DFT results

Formula & Case & Theory & Remark & Shortest interfacial H–Ti bond, adsorbate H to surface Ti [Å] & Shortest interfacial H–Al bond, adsorbate H to surface Al [Å] \\
\hline
atomic H adsorbed on Al-terminated γ-TiAl(110) precovered with 7.3 I per nm² & 1.37 nm² cell & rev-vdW-DF2 & the surface itself rearranges; the layer rearranges into a lower form than its reference; an adsorbed state may be short-lived; the search may have missed a lower arrangement of the layer; may include a further rebuilding of the surface & 1.89 & 1.93 \\